Simulation summary

When the (101) surface of Ba3In2O6 [I4/mmm] (4.1 Å film) is calculated with rev-vdW-DF2 (remark: doubtful: it includes the strain energy of another functional's geometry), the E_surf is 0.8 J/m². We ran DFT (LDA) on CuPt-type Ga2AsSb(11-20) (film thickness 10.6 Å) (remark: doubtful: it includes the strain energy of another functional's geometry) and found that its E_surf is 0.7 J/m². We ran PET-MAD-S 1.6 (machine-learned potential) on rhombohedral AgAl(10-11) [R-3m] (film thickness 10.2 Å) and found that its E_surf is 1.0 J/m². When the (010) surface of SiO2 [Pna21] (7.1 Å film) is calculated with DFT-PBEsol, the E_surf is 2.0 J/m². In the lab, SiO2 (amorphous) shows a mean surface energy of 0.259 J/m² (296 K, surface in air, HF solution calorimetry).